Simulation summary

Ca2Ga2O5 (space group Ima2) | DD-r2SCANH with spin-orbit coupling | minimum direct energy gap less the fundamental gap with the dielectric-dependent hybrid DD-r²SCANH: 0.00 eV
tetragonal Li2 Se4 W1 (space group No. 82) | DD-r2SCANH with spin-orbit coupling | minimum direct energy gap less the fundamental gap with the dielectric-dependent hybrid DD-r²SCANH: 0.42 eV
rhombohedral Al1 As1 Se1 Zn1 (space group No. 160) | DD-r2SCANH with spin-orbit coupling | minimum direct energy gap less the fundamental gap with the dielectric-dependent hybrid DD-r²SCANH: 0.00 eV
trigonal Cd2 Mg1 P2 (space group No. 164) | DD-r2SCANH with spin-orbit coupling | minimum direct energy gap less the fundamental gap with the dielectric-dependent hybrid DD-r²SCANH: 0.28 eV
trigonal As1 O6 Si1 Y1 (space group No. 149) | DD-r2SCANH with spin-orbit coupling | minimum direct energy gap less the fundamental gap with the dielectric-dependent hybrid DD-r²SCANH: 0.15 eV